Calculated properties

r2SCAN+rVV10 run on initially clean a-Al2O3 after O → 2 Br exchange at 5.4 O sites per nm², 1.11 nm² supercell (remark: a rebuilt layer, which a real surface needn't reach; from a provisional projection; one patch of a glass that a learned potential made; the slab may be too thin) finished: mean Br-Al ICOHP for added Br bonded to 1 Al = -6.86 eV, average Br–Al ICOBI of added Br atoms coordinated to 1 Al = 0.95